First-principles data

Crystal; Symmetry; System; Theory; Remark; Average electron effective mass [m_0]
CuNaBr2; R-3m, rhombohedral; -; LDA; -; 0.23
In2Pb3O6; I4/mmm, tetragonal; -; AM05; doubtful; 0.62
ordered LaGa0.5Al0.5S3; C2/m, monoclinic; -; PBE; -; 0.43
zirconium tetrachloride; P2/c, monoclinic; -; r2SCAN+D3(BJ); doubtful; 3.13
B6N5As; R32, rhombohedral; -; optB86b-vdW; -; 0.75
ScLuY2O6; I-42m; -; r²SCAN; -; 0.89
Mo2WS6; Cm, monoclinic; under biaxial strain of +1.5% in the (001) plane; GFN1-xTB (tight binding); doubtful; 0.70
langasite-type Ba3Ga3Si2NbO14; -; -; LDA; -; 0.92
LiKSO; P3m1, trigonal; -; PBE; -; 0.84
TaNaS3; R3c, rhombohedral; -; PBE; doubtful; 0.85
Al2GaN3; P3m1, trigonal; under biaxial strain of -2% in the (0001) plane; GLLB-SC; -; 0.32
ordered Sn0.5Ge0.5Se2; -; 2D form, +2.4% equibiaxial in-plane strain; PBE; doubtful; 0.34
CuRbH2O2; C2, monoclinic; using the KCuH2O2 cell parameters; PBEsol+D3; -; 0.77
LuSi2TaO8; I-4m2; -; PBE; -; 1.83
NaLaHf2O6; P4/mmm; -; LDA (VWN); doubtful; 1.17
CdI2; -; sheet; WC; -; 0.48
CuPF4; R-3m, rhombohedral; -; PBE; -; 1.31
PdAs2; C2/c; -; optB88-vdW; -; 0.20
ZrSn2GeS4Se4; C2, monoclinic; -; r²SCAN; -; 0.80
SnGeSi4O12; C2, monoclinic; under biaxial strain of -1.6% in the (001) plane; PBEsol; -; 0.73
ordered Rb0.5K0.5LuS2; C2/m, monoclinic; -; PBE; doubtful; 0.53
InGa2P3; P3m1, trigonal; under biaxial strain of -2.25% in the (0001) plane; optB88-vdW; -; 0.09
Al4PbMgO8; F-43m, cubic; -; PBEsol; -; 1.79
Mg4S3Te; Pm; +1.5% uniaxial strain along [010]; PW91; -; 0.23